LAK predicts that WNi4 (I4/m) (r2SCAN structure) has a mean Fermi velocity of 2.76 ×10⁵ m/s.
r2SCAN with spin–orbit coupling gives Hf2Rh (Fd-3m) (r2SCAN structure) a mean Fermi velocity of 2.05 ×10⁵ m/s.
PBEsol predicts that CuPtAsS2 (Cmc21) (crystal structure from r2SCAN, cell edges a, c, b in order of increasing length) (remark: its Fermi surface is small, so slight doping could change this greatly; it has a gap, or nearly one, in some functional, so may be no metal) has a mean Fermi velocity of 3.15 ×10⁵ m/s.
r2SCAN predicts that HfCuSiAs (P4/nmm) (structure optimized with r2SCAN) has a mean Fermi velocity of 7.60 ×10⁵ m/s.
r2SCAN gives Cu2GeS3 (Imm2) (crystal structure from r2SCAN, cell edges a, c, b in order of increasing length) (remark: its Fermi surface is small, so slight doping could change this greatly; it has a gap, or nearly one, in some functional, so may be no metal) a mean Fermi velocity of 2.30 ×10⁵ m/s.
PBEsol gives LaPt (Cmcm) (crystal structure from r2SCAN, cell edges a, c, b in order of increasing length) a mean Fermi velocity of 6.23 ×10⁵ m/s.
PBEsol gives Y3NiAl3Ge2 (P-62m) (r2SCAN structure) a mean Fermi velocity of 4.27 ×10⁵ m/s.
PBEsol predicts that C15b MgCu4Sn (structure optimized with r2SCAN) has a mean Fermi velocity of 8.40 ×10⁵ m/s.
LAK gives NiGa5 (I4/mcm) (r2SCAN structure) a mean Fermi velocity of 9.11 ×10⁵ m/s.
HSE06 gives BaMg2Ge2 (I4/mmm) (structure optimized with r2SCAN) a mean Fermi velocity of 5.18 ×10⁵ m/s.
LAK predicts that Na3AgIn2 (Fd-3m) (structure optimized with r2SCAN) has a mean Fermi velocity of 4.20 ×10⁵ m/s.
LAK predicts that La2Rh3Si5 (Ibam) (at the r2SCAN equilibrium geometry, lattice constants ordered c < a < b) has a mean Fermi velocity of 3.46 ×10⁵ m/s.
HSE06 gives Ru3Al2B2 (Cmmm) (r2SCAN structure, axes c < a < b) a mean Fermi velocity of 6.78 ×10⁵ m/s.
PBEsol gives LaIr2Si2 (I4/mmm) (structure optimized with r2SCAN) a mean Fermi velocity of 5.93 ×10⁵ m/s.
HSE06 predicts that Ni3ZnB2 (C2/m) (r2SCAN-relaxed structure, b < c < a) has a mean Fermi velocity of 5.83 ×10⁵ m/s.
r2SCAN gives LaZn5 (P6/mmm) (r2SCAN structure) a mean Fermi velocity of 6.50 ×10⁵ m/s.